First-principles data

According to r2SCAN+rVV10, Zr3TiFe4H4 in No. 42 (remark: doubtful: the cells may be in different spin or electronic states, so their differences needn't come from the stated change) has a N(E) within ~0.4 eV of E_F of 0.433 states/eV per atom and a ΔH_mix relative to TiFeH (Pmma) and ZrFeH (Pmma) of -0.139 meV per atom. At the r²SCAN level, CoAlGe(100) in No. 129 (5.8 Å thick) shows a ⟨d_NN⟩ of 2.379 angstrom, a height difference between the highest and lowest nuclei in the film of 4.303 angstrom and a shortest interatomic distance of 2.327 angstrom. At the r2SCAN+rVV10 level, SnGeHf2Br12 in No. 12 shows a mass per unit volume of 4.969 g/cc, a ⟨d_NN⟩ of 2.634 angstrom, an a-axis length of 13.20 angstrom, a cell parameter along the b axis of 11.48 angstrom, a c-axis length of 6.798 angstrom and a conventional unit-cell parameter β of 101.9 deg. According to GGA-PBEsol, the (11-20) surface of AgZn2Ga in R3m (5.8 Å film) has a ⟨d_NN⟩ of 2.582 angstrom, a height difference between the highest and lowest nuclei in the film of 4.575 angstrom and a shortest interatomic distance of 2.557 angstrom. According to r2SCAN+rVV10, the neutral Ga vacancy (V_Ga) (site 3 of 3) in Ni4AuGa3 in No. 123 (calculated in a cell of 32 atoms) has a N(E) within ~0.4 eV of E_F of 0.473 states/eV per atom. According to r2SCAN+SOC, a neutral Nb self-interstitial (Nb_i) in Hf2Nb2C3 in No. 2 (calculated in a cell of 35 atoms) has a N(E) within ~0.4 eV of E_F of 0.334 states/eV per atom. According to GGA-PBEsol, Ti4C2O in No. 12 has a formation energy of -1.37 eV atom⁻¹. At the HSE03 level, IrAl5 in No. 140 shows a N(E) within ~0.4 eV of E_F of 0.252 states/eV per atom. According to r²SCAN, Mn2PtNi5 in No. 55 has an a-axis length of 5.130 angstrom, a cell parameter along the b axis of 10.26 angstrom and a c-axis length of 3.617 angstrom. At the GGA-PBEsol level, the neutral In vacancy (V_In) (site 4 of 7) in In7As5Sb2 in No. 8 (calculated in a cell of 42 atoms) shows a calculated gap between the highest occupied and lowest unoccupied levels of 0.000 eV. At the r²SCAN level, a neutral Ni-on-Co antisite in RuCoNi2Al4 in P4/mmm (32-atom cell, from the pure elements) shows an energy of formation of -0.06 eV. At the PBEsol+DMFT level, the neutral O vacancy (V_O) (site 3 of 7) in BaCrP2O7 in No. 2 (calculated in a cell of 44 atoms) shows a largest long-lived d-shell local moment in the paramagnetic state of 3.928 Bohr magnetons and a max. d-shell μ_inst of 3.973 Bohr magnetons. At the r2SCAN+SOC level, Na substituting for Sr (site 1 of 2) in BaSr2Cu in R3m (1 in 14) (remark: doubtful: it includes the strain energy of another functional's geometry) shows a substitution energy of 0.65 eV. At the PET-OMat-S (machine-learned potential) level, Fe2Ni3Cu in No. 123 shows a single-crystal elastic constant C44 of 113.7 GPa, a VRH Poisson's ratio of 0.303, a longitudinal sound velocity v_l (polycrystalline) of 5.571 km/s, a transverse acoustic velocity v_T in polycrystalline form of 2.963 km/s and a Debye temperature Θ_D from the average sound velocity of 440.5 K. At the LDA level, a sheet of HfSeHBr in R3m (1 layer) (remark: doubtful: it includes the strain energy of another functional's geometry) shows a formation energy of -1.28 eV atom⁻¹. According to r²SCAN, a slab model of the (001) surface of Ag4SnSe5 (thickness of about 8 Å, with substitution of the outermost Sn by Pb) has a work function Φ of 4.75 eV. According to HSE03, Hf2TiCrN4(100) in No. 119 (6.6 Å thick) (remark: doubtful) has an electron spin polarization in an energy window around E_F of -35.69 %. According to MACE-MPA-0 (machine-learned potential), Ru2ZnO6 in No. 136 has a G_Hill of 61.88 GPa, a VRH Young's modulus of 166.6 GPa, a single-crystal elastic constant C11 of 204.9 GPa, a single-crystal elastic constant C12 of 150.8 GPa, a single-crystal elastic constant C13 of 154.2 GPa and a single-crystal elastic constant C33 of 347.5 GPa. At the BEEF-vdW level, YCo4Sn2Ge4 in No. 121 shows a N(E) within ~0.4 eV of E_F of 0.508 states/eV per atom. According to GGA-PBEsol, Pd at the Cu position (Pd_Cu) (next to 8 Al, 5 Cu and 1 Ir) in IrCo4Cu3Al8 in No. 25 (1-in-6 replacement) has a substitution energy of -1.34 eV. According to HSEsol, Zr2Pt2Ga(100) in No. 15 (13.3 Å thick) has a work function Φ of 3.95 eV. According to GGA-PBEsol, FrHPo in No. 38 has a G_Hill of 6.98 GPa, a VRH Young's modulus of 18.09 GPa, a VRH Poisson's ratio of 0.296, a longitudinal sound velocity v_l (polycrystalline) of 1.931 km/s, a transverse acoustic velocity v_T in polycrystalline form of 1.038 km/s and a Debye temperature Θ_D from the average sound velocity of 103.5 K. According to HSE12s, an isolated sheet of PdSnSe3 in No. 11 (thickness 1 layer) has a calculated VBM–CBM gap of 0.00 eV. At the HSE level, ScZrRuCo(110) in No. 216 (4.5 Å thick) shows a N(E) within ~0.2 eV of E_F of 0.536 states/eV per atom. At the r2SCAN+D3(BJ) level, an isolated sheet of HfSSe in No. 11 (2-layer) shows a conduction band minimum below the vacuum level of 5.02 eV. At the TASK level, Ga2AlSb3(100) in No. 36 (6.5 Å thick) shows a conduction band minimum below the vacuum level of 3.89 eV. According to r²SCAN, Ta2VO6 in No. 162 has a magnetic moment of 0.33 μB/atom. At the BEEF-vdW level, the neutral Pd vacancy (V_Pd) (site 1 of 3) in Sr2Pd4GeAs3 in No. 115 (calculated in a cell of 30 atoms) shows a N(E) within ~0.4 eV of E_F of 0.532 states/eV per atom. According to HSE12s, ZnSnBi2(110) in No. 122 (6.9 Å thick) (remark: doubtful: it includes the strain energy of another functional's geometry) has an E_surf of 0.40 J/m². At the PBEsol+D3(BJ) level, the neutral Ga vacancy (V_Ga) (site 1 of 6) in Ga6P3AsSb2 in No. 156 (relative to the pure elements, supercell of 36 atoms) (remark: doubtful: it includes the strain energy of another functional's geometry) shows an energy of formation of 2.24 eV. At the SevenNet-l3i5 (machine-learned potential) level, Tl at the In position (Tl_In) in MnPd6In in No. 123 (1-in-4 replacement) shows a substitution energy of 0.95 eV. At the HSE level, Sc2AsS(11-20) in No. 166 (13.1 Å thick) shows a work function Φ of 3.33 eV.